low cristobalite (SiO2), (100) face, 10.1-Å-thick slab; PBE; electron affinity: 4.4 eV; vs expt.: SiO2 (amorphous): electron affinity 0.9 eV (298 K)
KNaSe (space group Pnma), (001) surface, 8.8 Å film; PBE; electron affinity: 1.6 eV
orthorhombic CoNiB2(110) surface (space group Amm2, No. 38), 4.1-Å-thick slab; PBE; electron affinity: 5.3 eV
corundum-type Ga2O3(0001) surface, 6.7-Å-thick slab; PBE+D4; electron affinity: 4.0 eV; vs expt.: Ga2O3 (C2/m): electron affinity 4 eV